Computed values

formula & space group & case & method & remark & result \\
\hline
(001) IrK$_{2}$Br$_{6}$ surface & No. 12 & 11.9 Å film & r2SCAN & - & average nearest-neighbor distance ⟨d$_{NN}$⟩ 2.683 angstrom; separation of the film's two opposite outermost atomic planes 9.448 angstrom; smallest interatomic separation 2.458 angstrom \\
CoCu & R-3m & (11-20) surface, 7.4 Å film & TASK & - & magnetization M 1.0 μB per atom \\
Os$_{2}$W$_{3}$MoTe$_{8}$ & No. 1 & - & mBEEF & - & hole conductivity effective mass (directional harmonic mean) 0.540 m₀ \\
BaPo & Fm-3m & - & HSE06 & - & formation enthalpy -1.8 eV per atom \\
Pd$_{9}$MoMg$_{2}$ & No. 123 & indium at the magnesium position, 1 in 8 & PET-OMat-S (machine-learned potential) & - & energy of substitution 0.2 eV \\
NiPt$_{2}$Fe$_{9}$ & No. 123 & neutral nickel vacancy, 48-atom cell, from the pure elements & PBEsol & - & defect formation enthalpy ΔH$_{f}$ 2.1 eV \\
K2PdSe2 & Cmc21 & - & PBEsol & - & formation enthalpy -0.9 eV per atom \\
InSb$_{3}$Se$_{2}$Te$_{4}$ & No. 6 & - & r2SCAN+D3(BJ) & doubtful & hole conductivity effective mass (directional harmonic mean) 0.235 m₀ \\